RbIrF5 in C2/c by HSE06 -> calculated VBM–CBM gap 2.49 eV
C12H8N6 in P21/c by r²SCAN+rVV10 -> calculated VBM–CBM gap 1.48 eV
CaCuHoS3 in Cmcm by HSE06 (remark: 4f levels left out) -> calculated VBM–CBM gap 2.17 eV
Ag2PdCl4 in Cmce by HSE06 -> calculated VBM–CBM gap 2.33 eV